Q: What does RPBE on rescaled r²SCAN geometries give for the F-F pair (F off-centre on a vacant Mo site) in Mo (molybdenum) [#229] (supercell with 108 lattice sites) (remark: not checked against measurements; may include binding to the vacancy beside F; the two sharing one site, which wasn't tried, may be lower; the interaction reaches far, so further shells and periodic images may matter; only an order of magnitude, with no vibrational entropy)?
A: The log₁₀ K_pair at 100 °C (dilute-limit equilibrium ratio of pair concentration to the product of isolated-solute concentrations, all per host atom) is 26.1 and the log₁₀ K_pair at 400 °C (dilute-limit equilibrium ratio of pair concentration to the product of isolated-solute concentrations, all per host atom) is 14.2.